Calculated properties

[r²SCAN+U] Rb3VOF5 [I4mm]: NV (300 K) = 1.7e+21 cm⁻³, energy offset ΔE to the next same-spin valence band = 2.33 eV, energy offset to the valence-band maximum of the other spin channel = 2.49 eV
[DFT (r2SCAN)] Rh2HfSi [Cmcm]: interband imaginary permittivity ε″ at 0.5 eV = 26, interband imaginary permittivity ε″ at 0.75 eV = 25, interband imaginary permittivity ε″ at 1 eV = 24, interband imaginary permittivity ε″ at 1.25 eV = 22, interband imaginary permittivity ε″ at 1.5 eV = 23, interband imaginary permittivity ε″ at 2 eV = 22
[DFT (r2SCAN)] NbMnGe [P-62m]: normalized volume derivative of the magnetic moment, (V/M)(dM/dV) = 1.04, bulk modulus B = 152 GPa
[DFT (r2SCAN)] MgCu2Au8 [C2/m]: formation enthalpy = -0.16 eV atom⁻¹
[r²SCAN with spin–orbit coupling] Fr4HgSb2 [R-3m]: magnitude of the valence-band spin splitting = 0.00 meV, coefficient α of the SOC-induced valence-band spin splitting = 0.00 eV Å, conduction-band spin splitting Δc = 0.00 meV, linear spin-splitting coefficient of the conduction band = 0.00 eV Å
[r²SCAN with spin–orbit coupling] Rb2IF7 [C2/c]: magnitude of the valence-band spin splitting = 0.00 meV, coefficient α of the SOC-induced valence-band spin splitting = 0.00 eV Å, conduction-band spin splitting Δc = 0.00 meV, linear spin-splitting coefficient of the conduction band = 0.00 eV Å
[r²SCAN+rVV10] LiBaAuSe2 [Cmme]: conduction-band density-of-states effective mass = 0.38 m₀, electron effective density of states (Nc) at 300 K = 5.9e+18 cm⁻³, energy of the next conduction band above the lowest one = 0.35 eV, mh* = 0.53 m₀, mh* (DOS) = 1.1 m₀, NV (300 K) = 2.8e+19 cm⁻³
[r²SCAN shifted to the HSE06 gap] barium orthotellurate [R-3]: energy at which direct absorption first reaches 1 per micrometre = 4.94 eV, computed absorption onset energy minus bandgap = 0.59 eV, energy at which direct absorption first reaches 10 per micrometre = 5.52 eV, direct contribution to the absorption coefficient at 589 nm = 0.00 per μm, ideal solar conversion efficiency of a 0.5 micron thick PV cell without phonon-assisted absorption = 0.0 %
[r²SCAN+rVV10] AtCl3 [Cmc21]: average electron effective mass = 1.60 m₀
[DFT (r2SCAN)] Ag2IrF6 [P4_2/mnm]: TCW = -2.1 K
[DFT (r2SCAN)] Zr3TiO [Pm-3m]: mean atomic volume = 17.9 Å3/atom
[DFT (r2SCAN)] YSc5Rh6 [Cmmm]: DOS(EF) = 0.30 per eV per atom